{"compound": "O-covered Ni2Al3(10-11) surface with Al termination (atomic O adlayer)", "system": "1.21 nm² cell", "method": "r2SCAN+rVV10//rev-vdW-DF2", "remark": "not checked against measurements; the surface itself rearranges; lies above a mixture of thinner and denser layers in rev-vdW-DF2", "mean formation energy per adsorbate (8.3 per nm², against O2(g)) [eV]": -4.54, "mean formation energy per adsorbate (10.8 per nm², against O2(g)) [eV]": -4.52}